Simulation summary

Q: What does r2SCAN give for LaPt2Ge3 [I4/mmm]?
A: The formation enthalpy is -0.80 eV/atom.

Q: What does r2SCAN+rVV10 give for a (210)-oriented surface of NbTe$_{4}$ [P4/mcc]?
A: The surface formation energy is 0.31 J/m^2.

Q: What does HSE06 give for Ag$_{2}$GaInSe$_{2}$Te$_{2}$ [C2]?
A: The hole Fermi surface complexity factor (HSE06) is 0.8, the smallest eigenvalue of the HSE06 hole effective mass tensor is 0.48 m0, the HSE06 hole effective mass along the heaviest direction is 0.74 m0, the smallest HSE06 direct gap between the top two valence bands near the band edge is 0.06 eV, the assured hole Fermi surface complexity factor (HSE06) is 0.8 and the assured hole DOS mass m$_{dh}$ calculated with the HSE06 hybrid functional is 0.50 m0.

Q: What does r2SCAN give for a (111)-oriented surface of AsCoHfZr [P2$_{1}$/m]?
A: The surface formation energy is 1.58 J/m^2.

Task: estimate the PBEsol result for YZr3N4 [Pm-3m].
Answer: D$_{calc}$ 7.06 g cm⁻³, energy relative to the most stable decomposition products 43 meV per atom and density of states at the Fermi energy 0.28 per eV per atom

Q: What does r2SCAN give for a dilute solid solution of copper in Co$_{8}$Mn [I4/mmm]?
A: The solution enthalpy ΔH$_{sol}$ of copper is 0.14 eV, the copper solution energy E$_{sol}$ at saturation is 0.14 eV, the Cu-induced volume change per dopant atom is -2.6 Å3 and the heat of solution at saturation minus that from the element is 0.00 eV.

Q: What does r2SCAN give for Ga$_{2}$O$_{6}$Sr$_{3}$ [I4/mmm]?
A: The elongation of the equilibrium crystal habit is 1, the equilibrium morphology flatness is 1.159, the relative area of the most exposed facet family in the Wulff construction is 36 %, the average surface energy γ$_{avg}$ of the Wulff particle is 0.91 J/m^2, the energy of formation for a particle 5 nanometres in size is -2.548 eV/atom and the Wulff shape sphericity Ψ is 0.91.

Q: What does the study of adsorption in HSE06+D4 (starting from r2SCAN's structures) give for a (001)-oriented surface of C$_{4}$Ta$_{2}$Ti$_{3}$ [C2/m]?
A: The E$_{ads}$ of CO (HSE06+D4) is -2.10 eV.